Calculated properties

a bilayer of H-WSTe (S-W-Te from the bottom) in AbA CaC stacking, sites lettered from the bottom, anions in capitals / r²SCAN+rVV10 (remark: not checked against measurements; rough, as the gap is nearly or fully closed) / energy relative to AbA BcB stacking 13.71 meV per unit cell / electrostatic potential step (vacuum above minus below) 2734.1 mV / electron transfer from the lower layer to the upper 5.31 ×10¹² cm⁻²
bilayer of WSSe (S-W-Se from the bottom) on WSSe (Se-W-S from the bottom) midway between AbA BcB and AbA CaC stacking, at -2% biaxial strain, sites lettered from the bottom, anions in capitals / rev-vdW-DF2 (remark: not checked against measurements; sensitive to the choice of valence shells) / energy relative to AbA BcB stacking 15.60 meV per unit cell / interlayer spacing between the facing atomic planes 3.148 Å
bilayer of H-MoSTe (Te-Mo-S from the bottom) on H-MoSTe (S-Mo-Te from the bottom) in AbA AbA stacking, sites lettered from the bottom, anions in capitals / rev-vdW-DF2 (remark: not checked against measurements; sensitive to the choice of valence shells) / energy relative to AbA BcB stacking 67.86 meV per unit cell / interlayer spacing between the facing atomic planes 4.177 Å
a parallel bilayer of H-WTe2 in AbA AbA stacking, sites lettered from the bottom, anions in capitals / r²SCAN+rVV10 (remark: not checked against measurements) / energy relative to AbA BcB stacking 81.15 meV per unit cell / interlayer spacing between the facing atomic planes 4.264 Å
bilayer of MoSSe (Se-Mo-S from the bottom) on MoSSe (S-Mo-Se from the bottom) midway between AbA BcB and AbA CaC stacking, at +2% biaxial strain, sites lettered from the bottom, anions in capitals / HSE06-D3(BJ) on r²SCAN+rVV10 geometries (remark: not checked against measurements; sensitive to the layer spacing, which this method didn't relax) / energy relative to AbA BcB stacking 27.85 meV per unit cell
bilayer of H-MoSeTe (Se-Mo-Te from the bottom) midway between AbA BcB and AbA CaC stacking, sites lettered from the bottom, anions in capitals / HSE06-D3(BJ) on r²SCAN+rVV10 geometries (remark: not checked against measurements; sensitive to the layer spacing, which this method didn't relax) / energy relative to AbA BcB stacking 42.05 meV per unit cell